Calculated properties

r²SCAN run on Ir4Sb4SeS3 (space group R3) finished: ΔE_f = -0.6 eV atom⁻¹
r²SCAN run on Co9Si2Y (space group I41/amd, #141) finished: average DOS within approximately ±0.4 eV of the Fermi level = 0.849 states/eV per atom, near-E_F spin polarization = -49.58 %, largest local magnetic moment (spin contribution) = 1.585 μ_B
vdW-DF2 run on C5Y4 (space group Pbam, #55), P_C center (site 1 of 3), 1 in 20 (remark: doubtful: it includes the strain energy of another functional's geometry) finished: substitutional energy = -1.3 eV
HSE run on AsCuMg(11-20) surface (space group P3m1, #156), 6.2 Å film finished: EA = 4.4 eV
LDA run on Al3Ni2Pt2Si5 (space group Fmm2, #42) (remark: doubtful) finished: average DOS within approximately ±0.4 eV of the Fermi level = 0.257 states/eV per atom
r²SCAN run on Mo6TaW5 (space group Immm, #71) finished: cell volume per atom = 16 Å3/atom
BEEF-vdW run on Cu5Al2 (space group R-3m), (10-11) surface, 11.5 Å film finished: computed VBM–CBM gap = 0.0 eV
GGA-PBEsol run on CoFe5Ni4, (110) film, about 8 Å thick ({310} on the underlying tetragonal axes), with Pd for the outermost Fe finished: work function = 4.5 eV
HSE run on AsGeLa2Ni2 (space group P-6m2, #187), Ca_La center, 1 in 8 finished: average DOS within approximately ±0.4 eV of the Fermi level = 0.463 states/eV per atom
HISS run on ScIn3S6 (space group P21/m), (010) surface, 5.7 Å film finished: E_vac − E_VBM = 7.3 eV
HSE run on Br2HK (space group P63/mmc, #194) finished: computed VBM–CBM gap = 5.6 eV
r²SCAN run on Sc2Te3 (space group P-1, #2), Zr_Sc center (site 2 of 5), 1 in 16 finished: cell length a = 7.160 Å, lattice constant b = 7.167 Å, lattice constant c = 13.81 Å, avg. dopant–NN distance (6 neighbors) = 2.920 Å, change in cell volume per atom = -0.562 %
RS-DDH run on In2N6Sc3Y (space group P2/m, #10), As_N center (next to 4 In and 2 Sc), 1 in 12 finished: computed largest energy gap near the Fermi level = 1.130 eV, computed HOMO-LUMO gap = 1.130 eV
PBEsol+DMFT run on Heusler NbCo2Al (space group Fm-3m), Ag substituting for Nb, 1 in 8 finished: long-time d-shell moment in the paramagnet (maximum over sites) = 0.563 μ_B, maximum equal-time d-shell moment = 1.706 μ_B
HSE run on CoO6Pt2(10-11) surface (space group P-31m, #162), 12.0 Å film (remark: doubtful) finished: EA = 5.6 eV
r2SCAN+rVV10 run on HfSe2Te2Zr (space group P-3m1, #164), Hf_Zr^{0} center, 48-atom cell finished: average DOS within approximately ±0.4 eV of the Fermi level = 0.153 states/eV per atom
EV93 run on MgRbSb (space group P4/nmm, #129), Sb_Mg^{0} center, 48-atom cell finished: computed largest energy gap near the Fermi level = 0.959 eV, computed HOMO-LUMO gap = 0.000 eV
MACE-MPA-0 (machine-learned potential) run on Mg4Ni2PdCu (space group C2/m) finished: mixing enthalpy with respect to R-3m Mg4Pd3Cu and R-3m Mg4Ni3Cu = 6.807 meV per atom
PET-MAD-S 1.6 (machine-learned potential) run on IrRh2S8 (space group P-1) finished: ΔE_f = -0.5 eV atom⁻¹
HSE06+D3(BJ) run on SiTe2 (space group C2/c, #15), Si_i^{0} center, 36-atom cell (remark: doubtful) finished: computed largest energy gap near the Fermi level = 0.511 eV
GGA-PBEsol run on Pt4Sn(100) surface (space group I4/m, #87), 9.4 Å film finished: surface energy per unit area = 1.6 J m-2
HSE run on Ga2Ti (space group I41/amd, #141) finished: computed VBM–CBM gap = 0.0 eV
PBEsol+DMFT run on Ba3Cu2O9Ru (space group P-3m1, #164), V_O^{0} center (next to 1 Cu and 1 Ru), 30-atom cell finished: long-time d-shell moment in the paramagnet (maximum over sites) = 1.892 μ_B, maximum equal-time d-shell moment = 2.344 μ_B
WC run on Au2BaSi(110) surface (space group I41/amd, #141), 5.6 Å film (remark: doubtful: it includes the strain energy of another functional's geometry) finished: surface energy per unit area = 0.7 J m-2
optB88-vdW run on AuSnZr6 (space group Pm-3, #200), Sb_Sn center, 1 in 4 finished: average DOS within approximately ±0.4 eV of the Fermi level = 0.892 states/eV per atom
HSEsol run on BaGa2Ni2(100) surface (space group I4/mmm, #139), 10.4 Å film finished: average DOS within approximately ±0.2 eV of the Fermi level = 0.491 states/eV per atom
PBEsol+D3 run on CsO2Cl (space group Cmcm), (100) surface, 9.7 Å film finished: EA = 2.0 eV
r2SCAN+D4 run on CuIO6Sr(11-20) surface (space group P312, #149), 10.3 Å film finished: largest local magnetic moment (spin contribution) = 0.817 μ_B
r²SCAN run on Co2CuTa (space group P4/mmm, #123) finished: average DOS within approximately ±0.4 eV of the Fermi level = 0.277 states/eV per atom
LDA run on ScZrRuAg (space group P4mm), (110) surface, 9.0 Å film finished: average DOS within approximately ±0.2 eV of the Fermi level = 0.736 states/eV per atom
GW (G0W0 from PBE) run on AlAsIn5P5 (space group Pm, #6) finished: computed largest energy gap near the Fermi level = 1.258 eV, computed HOMO-LUMO gap = 1.258 eV
r²SCAN run on Al4Co8Sc3Zr (space group Pm-3m, #221) finished: bulk modulus B_0 = 142 GPa